DFT results

compound & case & functional & remark & C_Q (e²qQ/h) of ²H [MHz] & quadrupolar asymmetry parameter ηQ \\
\hline
InGaZnO4 in the amorphous phase & H atom (neighbours Ga at 1.62 Å (which has 3 O), In at 2.21 Å (5 O); nearest O at 2.58 and 2.97 Å) at an O vacancy holding one H (charge +1; as H on metal; the missing O was bonded to 2 In and 1 Ga; nearest metals Ga at 1.8 Å, In at 2.2 Å, In at 3.0 Å, Ga at 3.7 Å and Ga at 3.7 Å) & HSE06 on r²SCAN geometries & such values missed their lab check, which had only other elements; a learned potential made the glass & 0.062 & 0.35 \\
amorphous In-Ga-Zn oxide (In:Ga:Zn = 1:1:2) & H atom (of a hydroxyl; nearest O at 0.988 and 1.74 Å; its O has Zn at 1.92 Å (which has 4 O), Zn at 2.01 Å (4 O), In at 2.45 Å (6 O)) at interstitial H (charge +1; as a hydroxyl; nearest metals Zn at 2.3 Å, Zn at 2.5 Å, Ga at 2.5 Å, In at 2.9 Å and Ga at 3.0 Å) & r²SCAN & such values missed their lab check, which had only other elements; a learned potential made the glass & 0.224 & 0.03 \\
a-In-Ga-O (cation ratio In:Ga = 1:5) & H atom (of a hydroxyl; nearest O at 0.992 and 1.61 Å; its O has Ga at 1.97 Å (which has 6 O), In at 2.21 Å (5 O), In at 2.63 Å (5 O)) at interstitial H (charge -1; as a hydroxyl; nearest metals Ga at 2.4 Å, Ga at 2.4 Å, In at 2.5 Å, In at 2.6 Å and Ga at 3.0 Å) & HSE06 on r²SCAN geometries & such values missed their lab check, which had only other elements; a learned potential made the glass; metals trap two of the electrons, and in HSE06 such forms are almost never as stable as charge +1 & 0.205 & 0.09 \\
In-Ga-Zn oxide (amorphous, 1:3:2 metal atomic ratio) & H atom (neighbours Ga at 1.69 Å (which has 3 O), Ga at 1.77 Å (3 O); nearest O at 2.50 and 2.57 Å) at an O vacancy holding one H (charge +1; as H on metal; the missing O was bonded to 3 Ga; nearest metals Ga at 1.7 Å, Ga at 1.9 Å, Ga at 2.0 Å, Zn at 3.5 Å and Zn at 3.5 Å) & HSE06 on r²SCAN geometries & such values missed their lab check, which had only other elements; a learned potential made the glass & 0.072 & 0.20 \\
amorphous In-Ga-Zn oxide (In:Ga:Zn = 2:2:1) & H atom (neighbours Ga at 1.54 Å (which has 3 O); nearest O at 2.35 and 2.60 Å) at interstitial H (charge -1; as H on metal; nearest metals Ga at 1.5 Å, Ga at 2.5 Å, In at 2.6 Å, In at 3.0 Å and In at 3.1 Å) & r²SCAN & such values missed their lab check, which had only other elements; a learned potential made the glass; usually not the lowest form at this charge; includes a lasting rearrangement of the glass & 0.084 & 0.06 \\
amorphous In-Ga-Zn oxide (In:Ga:Zn = 2:1:1) & H atom (neighbours Zn at 1.93 Å (which has 4 O), In at 2.12 Å (5 O), In at 2.19 Å (5 O); nearest O at 2.81 and 2.84 Å) at an O vacancy holding one H (charge +1; as H on metal; the missing O was bonded to 2 In and 2 Zn; nearest metals Zn at 2.0 Å, In at 2.2 Å, In at 2.2 Å, Zn at 2.5 Å and Zn at 3.5 Å) & LAK on r²SCAN geometries & such values missed their lab check, which had only other elements; a learned potential made the glass & -0.022 & 0.57 \\
amorphous In-Ga-Zn oxide (In:Ga:Zn = 3:1:1) & H atom (neighbours Ga at 1.66 Å (which has 4 O), In at 2.03 Å (4 O), In at 2.37 Å (5 O); nearest O at 2.18 and 2.44 Å) at an O vacancy holding one H (charge -1; as H on metal; the missing O was bonded to 3 In and 1 Ga; nearest metals Ga at 1.4 Å, In at 2.0 Å, In at 2.5 Å, In at 3.6 Å and Ga at 3.9 Å) & HSE06 on r²SCAN geometries & such values missed their lab check, which had only other elements; a learned potential made the glass; metals trap two of the electrons, and in HSE06 such forms are almost never as stable as charge +1 & 0.044 & 0.47 \\
a-In-Ga-O (cation ratio In:Ga = 1:1) & H atom (neighbours In at 1.90 Å (which has 4 O), In at 2.05 Å (5 O); nearest O at 2.66 and 2.71 Å) at an O vacancy holding one H (charge -1; as H on metal; the missing O was bonded to 4 In; nearest metals In at 2.1 Å, In at 2.3 Å, In at 2.3 Å, In at 2.6 Å and Ga at 3.1 Å) & HSE06 on r²SCAN geometries & such values missed their lab check, which had only other elements; a learned potential made the glass; it may ionize in a larger cell; metals trap two of the electrons, and in HSE06 such forms are almost never as stable as charge +1 & 0.050 & 0.34 \\
In-Ga-Zn oxide (amorphous, 2:1:2 metal atomic ratio) & H atom (neighbours Zn at 1.83 Å (which has 4 O), In at 1.88 Å (5 O); nearest O at 2.54 and 2.62 Å) at interstitial H (charge -1; as H on metal; nearest metals Zn at 1.8 Å, In at 1.9 Å, Zn at 2.4 Å, In at 3.3 Å and Zn at 3.4 Å) & LAK on r²SCAN geometries & such values missed their lab check, which had only other elements; a learned potential made the glass; usually not the lowest form at this charge & 0.050 & 0.14 \\
a-In-Ga-O (cation ratio In:Ga = 3:1) & H atom (neighbours In at 2.00 Å (which has 6 O), In at 2.04 Å (5 O), In at 2.17 Å (5 O); nearest O at 2.66 and 2.72 Å) at an O vacancy holding one H (charge +1; as H on metal; the missing O was bonded to 3 In; nearest metals In at 2.0 Å, In at 2.1 Å, In at 2.2 Å, In at 3.7 Å and In at 3.7 Å) & HSE06 on r²SCAN geometries & such values missed their lab check, which had only other elements; a learned potential made the glass & -0.034 & 0.42 \\
In-Ga-Zn oxide (amorphous, 5:1:3 metal atomic ratio) & H atom (neighbours In at 1.84 Å (which has 4 O), In at 1.98 Å (5 O); nearest O at 2.58 and 2.65 Å) at an O vacancy holding one H (charge +1; as H on metal; the missing O was bonded to 2 In, 1 Ga and 1 Zn; nearest metals In at 2.0 Å, In at 2.2 Å, Zn at 2.5 Å, Ga at 2.8 Å and Zn at 3.6 Å) & HSE06 on r²SCAN geometries & such values missed their lab check, which had only other elements; a learned potential made the glass; the structure isn't a minimum in HSE06 & 0.068 & 0.07 \\
a-In-Zn-O (cation ratio In:Zn = 5:1) & H atom (neighbours In at 1.92 Å (which has 5 O), In at 1.92 Å (5 O), In at 2.10 Å (5 O); nearest O at 2.35 and 2.43 Å) at interstitial H (charge -1; as H on metal; nearest metals In at 1.9 Å, In at 1.9 Å, In at 2.1 Å, In at 3.0 Å and In at 3.2 Å) & r²SCAN & such values missed their lab check, which had only other elements; a learned potential made the glass; usually not the lowest form at this charge & -0.040 & 0.41 \\
In-Ga-Zn oxide (amorphous, 5:1:6 metal atomic ratio) & H atom (of a hydroxyl; nearest O at 0.974 and 2.27 Å; its O has Zn at 2.05 Å (which has 4 O), In at 2.15 Å (4 O), Zn at 2.24 Å (5 O)) at interstitial H (charge -1; as a hydroxyl; nearest metals Zn at 2.4 Å, Zn at 2.5 Å, In at 2.5 Å, Zn at 2.5 Å and In at 2.9 Å) & r²SCAN & such values missed their lab check, which had only other elements; a learned potential made the glass; metals trap two of the electrons, and in HSE06 such forms are almost never as stable as charge +1; includes a lasting rearrangement of the glass & 0.272 & 0.04 \\
In-Ga-Zn oxide (amorphous, 10:1:1 metal atomic ratio) & H atom (neighbours In at 1.94 Å (which has 5 O), In at 1.95 Å (5 O); nearest O at 2.54 and 2.61 Å) at an O vacancy holding two H (charge 0; as two H on metals; the missing O was bonded to 3 In and 1 Zn; nearest metals In at 2.1 Å, In at 2.2 Å, Zn at 2.3 Å, In at 3.1 Å and In at 3.2 Å) & HSE06 on r²SCAN geometries & such values missed their lab check, which had only other elements; a learned potential made the glass & 0.037 & 0.71 \\
In-Ga-Zn oxide (amorphous, 3:1:2 metal atomic ratio) & H atom (of a hydroxyl; nearest O at 0.974 and 2.76 Å; its O has Ga at 1.94 Å (which has 4 O), Zn at 2.25 Å (4 O), In at 2.27 Å (5 O)) at interstitial H (charge -1; as a hydroxyl; nearest metals Ga at 2.5 Å, In at 2.8 Å, Zn at 2.8 Å, Zn at 3.2 Å and Ga at 3.3 Å) & r²SCAN & such values missed their lab check, which had only other elements; a learned potential made the glass; it may ionize in a larger cell; metals trap two of the electrons, and in HSE06 such forms are almost never as stable as charge +1 & 0.278 & 0.03 \\
In-Ga-Zn oxide (amorphous, 4:2:3 metal atomic ratio) & H atom (neighbours In at 1.99 Å (which has 5 O), In at 2.08 Å (4 O); nearest O at 2.54 and 2.71 Å) at an O vacancy holding one H (charge +1; as H on metal; the missing O was bonded to 3 In; nearest metals In at 2.1 Å, In at 2.2 Å, In at 2.4 Å, In at 3.1 Å and In at 3.2 Å) & r²SCAN & such values missed their lab check, which had only other elements; a learned potential made the glass & 0.023 & 0.88 \\